* gaseous Mo(O2CH)⁻, septet, anion of: (formato)molybdenum: ωB97X-D3(BJ) (remark: a ground state's spin is unsure) Hirshfeld charge on the Mo atom -0.35 e, Hirshfeld charge on the formato ligand -0.65 e, Hirshfeld spin population on the Mo atom 5.85, Hirshfeld spin population on the formato ligand 0.15
* gaseous MoF6⁻, doublet, anion of: molybdenum hexafluoride: ωB97X-D3(BJ) Hirshfeld charge on the Mo atom 0.87 e, least positive Hirshfeld charge on one F atom -0.33 e, most positive Hirshfeld charge on one F atom -0.27 e, Hirshfeld spin population on the Mo atom 0.80, lowest Hirshfeld spin population on one F atom -0.01, highest Hirshfeld spin population on one F atom 0.06